Task: estimate the DFT-PBEsol result for SiO2 (silicon(IV) oxide) in No. 198 (+1.2% axial strain in the [110] direction).
Answer: E_strain 0.054 meV/atom and applied uniaxial stress (σ > 0 for tension) 0.683 GPa

Task: estimate the r2SCAN+D3(BJ) result for Se3Cl2 in No. 14 (+2.4% axial strain in the [100] direction).
Answer: E_strain 0.782 meV/atom and applied uniaxial stress (σ > 0 for tension) 0.477 GPa

Task: estimate the MACE-MPA-0 (machine-learned potential) result for SnSi3Ge4 in P-43m (+2% biaxial strain in the (001) plane).
Answer: E_strain 5.393 meV/atom and mean biaxial stress (tension positive) 1.795 GPa

Task: estimate the DFT-PBEsol result for cubic BaSnO3 in Pm-3m (-1.2% biaxial strain in the (110) plane).
Answer: E_strain 4.316 meV/atom and mean biaxial stress (tension positive) -3.938 GPa

Q: What does MACE-MPA-0 (machine-learned potential) give for La4Zr3O12 in No. 148 (-1% (0001) biaxial strain)?
A: The E_strain is 2.696 meV/atom and the mean biaxial stress (tension positive) is -3.052 GPa.

Q: What does PET-MAD-S 1.6 (machine-learned potential) give for GeSiO4 in No. 9 (-0.8% (001) biaxial strain)?
A: The E_strain is 0.430 meV/atom and the mean biaxial stress (tension positive) is -0.551 GPa.

Q: What does EAM (force field) give for TaW in No. 65 (+2.4% (001) biaxial strain)?
A: The E_strain is 23.24 meV/atom and the mean biaxial stress (tension positive) is 8.831 GPa.

Q: What does MACE-MPA-0 (machine-learned potential) give for a 2D sheet of NbSe2 (niobium(IV) selenide) (-0.75% in-plane biaxial strain)?
A: The E_strain is 1.114 meV/atom and the mean in-plane 2D stress (positive = tensile) is -0.680 N/m.

Task: estimate the DFT (r2SCAN) result for β-tin-type indium monoantimonide (+1.6% (001) biaxial strain) (remark: doubtful).
Answer: E_strain 5.391 meV/atom

Task: estimate the DFT-PBE result for NaLi2H3 in No. 164 (+1% axial strain in the [11-20] direction).
Answer: E_strain 0.204 meV/atom and applied uniaxial stress (σ > 0 for tension) 0.637 GPa

Task: estimate the PET-OMat-S (machine-learned potential) result for Fe2TiO5 (iron(III) titanate) in No. 36 (+1.5% axial strain in the [100] direction).
Answer: E_strain 1.345 meV/atom and applied uniaxial stress (σ > 0 for tension) 2.154 GPa

Q: What does MACE-MPA-0 (machine-learned potential) give for WCrGe2Si2 in No. 38 ((100)-plane biaxial strain: +2%, cell clamped out of plane)?
A: The E_strain is 14.10 meV/atom and the mean biaxial stress (tension positive) is 7.527 GPa.

Task: estimate the GFN1-xTB (tight binding) result for anatase (titanium(IV) oxide) ((001)-plane biaxial strain: +2%, cell clamped out of plane).
Answer: E_strain 8.586 meV/atom and mean biaxial stress (tension positive) 6.354 GPa

Q: What does vdW-DF-C09 give for MgZnO2 in No. 156 (+3% axial strain in the [0001] direction)?
A: The E_strain is 2.851 meV/atom and the applied uniaxial stress (σ > 0 for tension) is 2.919 GPa.

Task: estimate the SevenNet-0+D3(BJ) (machine-learned potential) result for Hf2ZrTiO8 in No. 6 (+3% (010) biaxial strain).
Answer: E_strain 16.95 meV/atom and mean biaxial stress (tension positive) 7.614 GPa

Task: estimate the PET-MAD-S 1.6 (machine-learned potential) result for Ta2NbN3 in No. 174 (-2% (10-10) biaxial strain).
Answer: E_strain 17.02 meV/atom and mean biaxial stress (tension positive) -11.89 GPa

Q: What does Stillinger-Weber (force field) give for a sheet of WMoS3Se (-0.8% uniaxial strain in its plane, at right angles to a shortest lattice vector)?
A: The E_strain is 0.631 meV/atom and the in-plane uniaxial stress (+ tensile, − compressive) is -0.875 N/m.

Task: estimate the MACE-MPA-0 (machine-learned potential) result for Ni3Cu3Sn2 in Pmm2 (+1% uniaxial strain along [001]).
Answer: E_strain 0.490 meV/atom and applied uniaxial stress (σ > 0 for tension) 1.162 GPa

Task: estimate the PET-OMat-S (machine-learned potential) result for SrBaTi2O6 in No. 123 (+1% (001) biaxial strain).
Answer: E_strain 2.490 meV/atom and mean biaxial stress (tension positive) 3.072 GPa

Q: What does DFT-PBEsol give for ZrW3TiC5 in No. 160 (-1.2% (0001) biaxial strain) (remark: doubtful)?
A: The E_strain is 4.992 meV/atom.

Task: estimate the DFT (LDA) result for a 2D sheet of GeSe (germanium(II) selenide) (+1.5% in-plane biaxial strain).
Answer: E_strain 3.893 meV/atom and mean in-plane 2D stress (positive = tensile) 1.032 N/m

Task: estimate the MACE-MPA-0 (machine-learned potential) result for WMoO6 in P4mm (-1% biaxial strain in the (001) plane).
Answer: E_strain 3.472 meV/atom and mean biaxial stress (tension positive) -3.723 GPa

Task: estimate the MACE-MPA-0 (machine-learned potential) result for Mg2CdZnO4 in No. 6 (-0.8% (001) biaxial strain).
Answer: E_strain 0.757 meV/atom and mean biaxial stress (tension positive) -1.145 GPa

Q: What does PET-OMat-S (machine-learned potential) give for MnTe in P63/mmc (+1.2% biaxial strain in the (0001) plane) (remark: doubtful: it relaxed to a cell whose proportions differ from the given one's by over 8%)?
A: The E_strain is 2.180 meV/atom and the mean biaxial stress (tension positive) is 1.216 GPa.